At the a mean-field microkinetic model on optB88-vdW//rev-vdW-DF2 (worse than guessing on published processes) level, thermal ALD of Ru on Ru(0001) from Ru(chd)(CO)3, then H2 (doses: 10 Pa for 2 s then 100 Pa for 10 s, with 5 s purges, chd: 1,3-cyclohexadiene) (remark: this model missed its lab check; the model has no sink for the precursor's carbon, so any that stays limits growth; unlimited, CVD-like growth from an endless supply of gas, with solid C favoured) shows a net per-cycle Ru growth at 100 °C of 2.4 atoms/nm², a net per-cycle Ru growth at 200 °C of 1900 atoms/nm², a net per-cycle Ru growth at 300 °C of 76000 atoms/nm² and a net per-cycle Ru growth at 400 °C of 120000 atoms/nm².